- bare W(110), surface W atom (bonded to 10 W, and to 2 C and Ru of the adsorbate; 0.1 Å below the adsorbate-free surface's top heavy atom) beside intact adsorbed tricarbonyl(2,3-dimethylbutadiene)ruthenium, coverage 0.88 per nm²: r2SCAN on r2SCAN+rVV10 geometries (remark: at best metastable, as a reacted form is lower) Bader charge of W (ground state) 0.36 e, Bader charge of W (with the core hole, counting its charge) -0.23 e